Computed values

| formula | space group | system | observed | theory | remark | vacuum work function [eV] |
|---|---|---|---|---|---|---|
| Ge2Ta | - | (0001)-oriented slab, ~11 Å thick, outermost Ge replaced by Al | - | PBE | - | 4.11 |
| fcc Ru(111) | - | 4.4 Å thick | Ru (P63/mmc): work function = 4.6 eV (polycrystal) | r²SCAN | - | 5.04 |
| Sr | - | (10-10)-oriented slab, with a thickness of about 7 Å | - | HSE03 | doubtful: this k-mesh is coarse for a metal | 2.60 |
| Al2Mg | - | (11-20)-oriented slab, parent-cubic {110} orientation, thickness of about 7 Å, with replacement of the outermost aluminum by tin | - | LDA | - | 3.88 |
| CuTi | - | (100)-oriented slab, ~8 Å thick, outermost Cu replaced by Al | - | PBE | - | 3.84 |
| C2TiZr(110) | P4/mmm, #123 | 6.8 Å thick | - | PBE | - | 3.97 |
| GeSiW(100) | I4mm, #107 | 8.2 Å thick | - | LDA | - | 4.84 |
| CoSiV(010) | Pnma, #62 | 7.1 Å thick | - | r²SCAN | - | 4.79 |
| Al | - | (111)-oriented slab, ~12 Å thick, outermost Al replaced by Sb | - | r2SCAN+D4 | - | 4.06 |
| 1T-TiSe2 | P-3m1 | sheet, 4 layers | - | r²SCAN | - | 5.49 |
| MnP-type GeNi(001) | - | 11.5 Å thick | - | r2SCAN+rVV10 | - | 4.56 |
| MoP2 | Cmc21 | (010) surface, 5.6 Å film | - | PBE | - | 4.91 |
| zinc-blende NNb(110) | - | 10.1 Å thick | NNb (phase not stated): work function = 3.92 eV | LDA | - | 4.44 |
| Hf2SSe2Te | - | Nb incorporated on the Hf sublattice (Nb_Hf) (next to 2 S, 2 Se and 2 Te) in a sheet, doped with 25% niobium | - | r2SCAN+rVV10 | doubtful | 4.96 |
| O4RuW | - | (010)-oriented slab, ~14 Å slab cut parallel to {110} of the tetragonal parent structure, with Se occupying the outermost O sites | - | PBEsol | - | 4.72 |
| B3P2Sb(11-20) | P3m1, #156 | 10.2 Å thick | - | PBE+D2 | - | 4.74 |